Computed values

F_O in amorphous In-Zn oxide (In:Zn = 1:2), relative to half a molecule each of F2 and O2, electron chemical potential at the CBM, O site with original nearest neighbours Zn at 1.95, 1.98 Å and In at 2.17, 2.28 Å
functional: HISS
remark: a learned potential made the glass; not checked against measurements; one site in one model
energy of formation for charge state +1: -1.35 eV
energy of formation for charge state -1: 0.89 eV

F interstitial in amorphous In-Ga-Zn-O (In:Ga:Zn = 1:4:1), site of a threefold-coordinated fluoride anion at charge -1, F bound to Ga at 2.07 and 2.24 Å and In at 2.35 Å, EF at the bottom of the conduction band, ½F2 reference
functional: HISS
remark: a learned potential made the glass; not checked against measurements; one site in one model
energy of formation for charge state -1: -3.52 eV

oxygen interstitial in melt-quenched amorphous InGaZnO4 (3 K/ps), at a site where it rests at charge 0 as a peroxide ion, with O bonded to In at 2.19 Å, In at 2.22 Å, Zn at 2.26 Å, and O bonded to Ga at 2.10 Å, Zn at 2.11 Å, Fermi level at the conduction band minimum, against ½O2
functional: HISS
remark: a learned potential made the glass; not checked against measurements, and a related check on crystals missed; a single hole may be bound too weakly; one site in one model
energy of formation for charge state -1: -0.24 eV

IrOCp adsorbed on Ir(111)
functional: optB88-vdW//rev-vdW-DF2
remark: the same calculation in rev-vdW-DF2 missed its lab check
reaction energy to form it from solid iridium and gaseous CH4, H2O and H2: 5.53 eV

AlCl4/CoAl(110) with mixed Al/Co termination
functional: optB88-vdW//rev-vdW-DF2
remark: the same calculation in rev-vdW-DF2 missed its lab check; a bond is so stretched that an adsorbate may be little more than its pieces; some starts fell apart, so it may be short-lived
formation energy, ΔE_form, using solid Al, HCl gas and H2 gas as references: -6.78 eV

cyclic surface species [C(CH(CH2)2)CCHC(CH3)(O)CCH] on Ru(10-15)
functional: RPBE//rev-vdW-DF2
remark: the same calculation in rev-vdW-DF2 missed its lab check
reaction energy to form it from the gases CH4, H2O and H2: 13.03 eV

CH adsorbed on Ni/Si-terminated NiSi(111)
functional: optB88-vdW//rev-vdW-DF2
remark: the same calculation in rev-vdW-DF2 missed its lab check
ΔE_form (ref. CH4(g) and H2(g)): 0.96 eV

MoF* on Si-terminated Mo5Si3(110)
functional: rev-vdW-DF2
remark: this method missed its lab check
formation energy, ΔE_form, using solid Mo, HF gas and H2 gas as references: -0.38 eV